1. slab model of the antipolar orthorhombic Pbca ZrO2 (100) surface (free-standing, 6 cation layers), indexed on a 10.1 × 5.3 × 5.1 Å cell, with 2 H2O taken up on each face per 27 Å² cell: r2SCAN+rVV10 (remark: not checked against measurements) mean bond length in cation plane 1 from each surface, averaged over both sides 2.138 Å, mean bond length in cation plane 2 from each surface, averaged over both sides 2.151 Å, mean bond length in cation plane 3 from each surface, averaged over both sides 2.150 Å
2. freestanding (111)-oriented monoclinic HfO2 (P21/c) thin film with a thickness of 5 cation layers, with 3 H2O taken up on each face per 49 Å² cell: r2SCAN+rVV10 (remark: not checked against measurements) mean bond length in cation plane 1 from each surface, averaged over both sides 2.124 Å, mean bond length in cation plane 2 from each surface, averaged over both sides 2.122 Å, mean bond length in cation plane 3 from each surface, averaged over both sides 2.123 Å